Computed values

1. tetragonal Al2Co2IrRhTi2 (P-4m2): TM DOS near EF (about ±0.2 eV) 0.337 states/eV per atom, spin polarisation near the Fermi level 99.67 %, highest spin moment of any atom 1.071 Bohr magnetons
2. tetragonal Al8Ni3Rh3Ru2 (P4/mmm), ordered P4/mmm structure with 50% unlike-atom pairs: HSE06 hybrid DFT computed Eg 0.0 eV